Within r2SCAN+rVV10, Sn6P2TeSe3 [C2/m] is found to have a states at Fermi level with spin-orbit coupling of 0.38 per eV per atom.
C6H18HgMnN4Sb2Se5 [P-1] was studied in r2SCAN+rVV10, where its mean electron mass equals 0.70 m_e.
Sc2NSe [R-3m] was studied in DFT-r2SCAN (remark: metallic, and in good metals electrons carry most of the heat), where its bulk over shear modulus equals 1.43, its longitudinal sound speed equals 7.25 km/s, its transverse sound speed equals 4.36 km/s, its mean sound speed equals 4.82 km/s, its Debye temperature equals 577 K and its minimum lattice thermal conductivity equals 1.4 W/(m K).
Within DFT-HSE06, CsBiZnF6 [P-31c] is found to have a calculated least direct gap of 6.25 eV, a calculated band gap with spin-orbit coupling of 5.35 eV and a calculated least direct gap with spin-orbit coupling of 5.48 eV.
KGdP4O12 [P21/c] was studied in DFT-r2SCAN, where its Curie Weiss temperature equals -0.076 K.
Within r2SCAN+U, PbMnPuO5 [P-1] is found to have an other spins edge below the valence band top of 1.17 eV and an other spins edge above the conduction band bottom of 1.13 eV.
Within DFT-r2SCAN, Ti2CAs [R3m] is found to have a field gradient Vzz (C) of 0.15 ×10²¹ V/m², a field gradient's asymmetry (C) of 0.00, a field gradient Vzz (As) of -13.2 ×10²¹ V/m², a field gradient's asymmetry (As) of 0.00, a quadrupole coupling size (As) of 99.5 MHz and a highest NQR line (As) of 49.8 MHz.
monoclinic GeP was studied in r2SCAN+rVV10, where its mean electron mass equals 0.43 m_e.
Hf2AuSb3 [P-4m2] was studied in DFT-r2SCAN, where its width of hyperbolic range equals 0.00 eV and its mean interband ε2 from 800 to 2500 nm equals 26.
Within r2SCAN+U, SnV5(PO4)6 [P1] is found to have a states at Fermi level with spin-orbit coupling of 0.23 per eV per atom.
Within r2SCAN+rVV10, I-Cu2WSe4 is found to have an electron density of states mass of 2.3 m_e, an effective density of conduction states at 300 K of 8.7e+19 per cm³, a distance to the next conduction band of 0.00 eV, a hole mass of 1.0 m_e, a hole density of states mass of 2.1 m_e and an effective density of valence states at 300 K of 7.8e+19 per cm³.
Within DFT-r2SCAN, Y3Ni2 [Cmmm] is found to have a field gradient Vzz (Ni) of -3.37 ×10²¹ V/m², a field gradient's asymmetry (Ni) of 0.00, a quadrupole coupling size (Ni) of 13.2 MHz and a highest NQR line (Ni) of 6.60 MHz.
RhP3 [Im-3] was studied in DFT-r2SCAN, where its electrons per atom (filled shells, Rh 4d) equals 8.1, its band centre from the Fermi level (filled shells, Rh 4d) equals -4.44 eV, its electrons per atom (filled shells, P 3p) equals 3.4 and its band centre from the Fermi level (filled shells, P 3p) equals -5.17 eV.
Within r2SCAN+rVV10 shifted to the HSE06 gap, PtI3 [C2/c] is found to have a calculated onset above band gap of 0.28 eV, an onset of direct absorption at 10 per μm of 1.47 eV, a direct absorption at 589 nm of 49 per μm and an efficiency of an ideal solar cell 0.5 μm thick by direct absorption of 24.7 %.
Within r2SCAN+rVV10, C16H11BrO2 [P-1] is found to have an electrons per atom (filled shells, C 2p) of 2.8, a band centre from the valence band top (filled shells, C 2p) of -5.10 eV, an electrons per atom (filled shells, H 1s) of 0.7, a band centre from the valence band top (filled shells, H 1s) of -5.92 eV, an electrons per atom (filled shells, O 2p) of 4.5 and a band centre from the valence band top (filled shells, O 2p) of -4.55 eV.
YAgGe2 [P4/mmm] was studied in DFT-r2SCAN, where its absorption of a small sphere in water (400 to 700 nm) equals 16 μm²/μm³ and its absorption of a small sphere in water (700 to 1350 nm) equals 3.6 μm²/μm³.
PdAg4Au7 [P-1] was studied in DFT-r2SCAN, where its bulk modulus equals 138 GPa.
La3Rh4As4 [Immm] was studied in DFT-r2SCAN, where its states at the Fermi level per eV per atom of its element (La 5d) equals 0.39, its states at the Fermi level per eV per atom of its element (La 4f) equals 0.056, its states at the Fermi level per eV per atom of its element (Rh 4d) equals 0.39, its states at the Fermi level per eV per atom of its element (As 4s) equals 0.011 and its states at the Fermi level per eV per atom of its element (As 4p) equals 0.19.
Within DFT-r2SCAN, ScMg2Ga3 [P4/mmm] is found to have a reflectance (450 nm) of 64 %, a reflectance (550 nm) of 66 %, a reflectance (633 nm) of 67 % and a reflectance (650 nm) of 68 %.
PuNiC2 [Amm2] was studied in DFT-r2SCAN, where its electrons per atom (filled shells, Pu 6d) equals 2.1, its band centre from the Fermi level (filled shells, Pu 6d) equals -4.48 eV, its electrons per atom (filled shells, Pu 5f) equals 5.3, its band centre from the Fermi level (filled shells, Pu 5f) equals -1.10 eV, its electrons per atom (filled shells, Ni 3d) equals 8.6 and its band centre from the Fermi level (filled shells, Ni 3d) equals -3.01 eV.
Within r2SCAN shifted to the HSE06 gap, Li3CeY2S6 [C2/m] is found to have a calculated onset above band gap of 0.26 eV, an onset of direct absorption at 10 per μm of 5.38 eV, a direct absorption at 589 nm of 0.00 per μm and an efficiency of an ideal solar cell 0.5 μm thick by direct absorption of 5.0 %.
BaMg2Ga2 [I4/mmm] was studied in DFT-r2SCAN, where its energy of formation equals -0.4 eV/atom.
LaMg2H7 [P4_12_12] was studied in DFT-r2SCAN, where its mean Bader basin volume (La) equals 19.6 Å³, its mean Bader basin volume (Mg) equals 5.5 Å³ and its mean Bader basin volume (H) equals 9.3 Å³.
Within DFT-r2SCAN, ScZrAu6 [Pmm2] is found to have an electrons per atom (filled shells, Sc 3d) of 1.9, a band centre from the Fermi level (filled shells, Sc 3d) of -2.85 eV, an electrons per atom (filled shells, Zr 4d) of 3.1, a band centre from the Fermi level (filled shells, Zr 4d) of -3.03 eV, an electrons per atom (filled shells, Au 5d) of 9.6 and a band centre from the Fermi level (filled shells, Au 5d) of -4.93 eV.